formula  symmetry  case  method  remark  result  measured
orthorhombic CaBr2  -  +2.4% biaxial strain in the (100) plane, other dimensions held  MACE-MPA-0 (machine-learned potential)  doubtful  strain energy per atom 6.025 meV/atom; ⟨σ_∥⟩ (tension positive) 1.103 GPa  -
Ga5P4Sb  I-4m2  -  PBEsol  -  cell volume per atom 22 Å³/atom  -
MgGeN2  R3m  +1.6% biaxial strain in the (0001) plane, other dimensions held  PBEsol  -  mean nearest-neighbor separation 1.891 Å; shortest bond length from Mg to its first coordination sphere 2.013 Å; longest center-to-vertex distance in the Mg coordination polyhedron 2.158 Å  -
Ta3VS10  P4mm  -  PBE  -  magnetization M 0.1 μB per atom  -
HfTiO4  Pmmm  -2.4% uniaxial strain along [100]  r2SCAN  -  cell parameter a 3.024 Å; lattice constant b 6.700 Å; lattice constant c 6.737 Å; volumetric mass density 7.064 g/cm3; mean nearest-neighbor separation 1.991 Å; shortest bond length from Ti to its first coordination sphere 1.965 Å  unstrained HfTiO4 (Pbcn): density 7.21 g/cm³
VMoN2  P-3m1  -  PBEsol  -  cell volume per atom 9 Å³/atom  -
WZ AlAs  -  -  PBE  -  computed minimum vertical band gap 1.679 eV  AlAs (zinc blende, F-43m): smallest direct gap 3.03 eV (300 K)
CrTiCN  R3m  -  PET-OMat-S (machine-learned potential)  without LO-TO splitting  highest optical phonon frequency at Γ 667 cm⁻¹  -